First-principles data

When the O atom (of those within 4 Å) whose 1s level changes most at interstitial H (charge -1) in a-InGaZnO₄ is calculated with r2SCAN ΔSCF (remark: not checked against measurements; a learned potential made the glass; some sites aren't minima in HSE06; some sites include a lasting rearrangement of the glass; most sites probably have a lower form), the 1σ of the O 1s CLS (N = 66 sites) is 0.44 eV.

When the O atom (of those within 4 Å) whose 1s level changes most at an O vacancy (charge +2) in amorphous phase of In-Ga-Zn-O with 10:1:1 cation stoichiometry is calculated with r2SCAN ΔSCF (remark: not checked against measurements; a learned potential made the glass; some sites aren't minima in HSE06; some sites include a lasting rearrangement of the glass), the 1σ of the O 1s CLS (N = 33 sites) is 0.41 eV.